Computed values

When a Hf atom (bonded to 3 N and 5 C, and to O of the surface) of intact adsorbed HfCp(NMe2)3 on amorphous SiO2 with 4.1 F per nm² (coverage 0.69 per nm²) is calculated with r2SCAN+rVV10 (remark: one small patch, and a learned potential made the glass; the surface is metastable, as it has a lower form), the shortest Hf-N bond distance is 2.03 angstrom, the longest Hf-N bond distance is 2.37 angstrom, the shortest Hf-C bond distance is 2.47 angstrom, the longest Hf-C bond distance is 2.54 angstrom, the hafnium–oxygen bond distance to the surface is 2.27 angstrom and the height relative to the topmost heavy atom of the surface before adsorption is 1.6 angstrom.